Calculated properties

We ran DFT-HSE06 on GeHf3Sn2N8 in Pm (remark: doubtful: it includes the strain energy of another functional's geometry) and found that its alloy formation enthalpy from the Pm parent compounds GeSn5N8 and GeHf5N8 is 12.02 meV per atom.